DFT results

Q: What does r²SCAN give for BaSr2HfSn2O9 (space group P3m1, trigonal)?
A: The lowest optical phonon at the zone centre (negative if imaginary) is -100.4 cm⁻¹.

Task: estimate the HSE result for CuAg2Sn (space group I4/mmm, tetragonal).
Answer: lowest optical phonon at the zone centre (negative if imaginary) 77.59 cm⁻¹

Task: estimate the MACE-MPA-0 (machine-learned potential) result for Ga3AlSbP3 (space group Pm).
Answer: lowest optical phonon at the zone centre (negative if imaginary) 56.05 cm⁻¹

Q: What does r²SCAN give for InScGaB2N5 (space group Cm, monoclinic)?
A: The lowest optical phonon at the zone centre (negative if imaginary) is -274.6 cm⁻¹, the mean electronic relative permittivity is 6.562 and the long-wavelength refractive index (mean over directions) is 2.562.

Q: What does GGA-PBEsol give for Sr2Y2NaAgSe6 (space group Amm2, orthorhombic)?
A: The lowest optical phonon at the zone centre (negative if imaginary) is 31.35 cm⁻¹, the mean electronic relative permittivity is 7.122 and the long-wavelength refractive index (mean over directions) is 2.669.

Task: estimate the PET-OMat-S (machine-learned potential) result for L12 CrPt3 (space group Pm-3m) (+2.25% biaxial strain in the (110) plane).
Answer: lowest optical phonon at the zone centre (negative if imaginary) 100.2 cm⁻¹

Q: What does r2SCAN+D3(BJ) give for ZnAl2O4 spinel (space group Fd-3m) (-1.5% uniaxial strain along [111])?
A: The lowest optical phonon at the zone centre (negative if imaginary) is 195.8 cm⁻¹, the mean electronic relative permittivity is 3.209, the long-wavelength refractive index (mean over directions) is 1.791 and the birefringence (extraordinary less ordinary index) is -0.010.
Experiment gives unstrained ZnAl2O4 (gahnite, Fd-3m) a refractive index of 1.8 (at 589 nm, approximate value).

Q: What does PET-MAD-S 1.6+D3(BJ) (machine-learned potential) give for Cd5Hg3S8 (space group P3m1)?
A: The lowest optical phonon at the zone centre (negative if imaginary) is 13.89 cm⁻¹.

Task: estimate the HSE result for VNi2Si2 (space group I4/mmm, tetragonal).
Answer: lowest optical phonon at the zone centre (negative if imaginary) 131.6 cm⁻¹

Q: What does PET-MAD-S 1.6 (machine-learned potential) give for Ca4GaSb (space group P4/mmm, tetragonal)?
A: The lowest optical phonon at the zone centre (negative if imaginary) is 75.34 cm⁻¹.

Q: What does SG4 give for RuPdSi2 (space group P4/mmm)?
A: The lowest optical phonon at the zone centre (negative if imaginary) is 75.14 cm⁻¹.

Q: What does GGA-PBEsol give for ordered GeS0.5Te0.5 (space group R-3m, rhombohedral)?
A: The lowest optical phonon at the zone centre (negative if imaginary) is -109.7 cm⁻¹.